Calculations on VP₂ (C2/m, #12) (spin-restricted) with r2SCAN yield a density of 4.59 g/cm³, a cohesive energy of 4.47 eV/atom and a states at Fermi level of 0.11 per eV per atom. When VP2 (C2/m) is measured, the density is 4.557 g/cm³ (X-ray).
With r2SCAN, we obtain for K₂PtH₃ (Cmmm, #65) a density of 3.81 g/cm³, an energy above competing phases of 26 meV/atom and a cohesive energy of 2.82 eV/atom.
Calculations on Tm4Nb2O11 (P1) with PBE yield a density of 8.06 g/cm³.
Calculations on MgNi₂(BO₃)₂ (P2/m, #10) with HSE06 yield a narrowing of the HSE06 gap on aligning the spins of 0.58 eV and a HSE06 gap with parallel spins of 4.42 eV.
With r²SCAN+rVV10, we obtain for TlAcTe₂ (P4/mmm, #123) a density of 8.26 g/cm³, a cohesive energy of 4.01 eV/atom and a states at Fermi level of 0.028 per eV per atom.
Calculations on BaIrP (P2₁3, #198) with r²SCAN+rVV10 yield a density of 8.82 g/cm³, an energy above competing phases of -132 meV/atom, a cohesive energy of 5.54 eV/atom and a states at Fermi level of 0.28 per eV per atom.
Calculations on NaEuPO₄ (P1, #1) with r2SCAN (remark: the magnetic order is undecided) yield a net moment of 1.00 μB/atom.
Calculations on AgCuF3 (C2/c) with r2SCAN yield a largest atomic moment of 0.74 μB, a magnetisation of 0.00 T and a lead of parallel spins over the best other order of -27 meV per magnetic atom.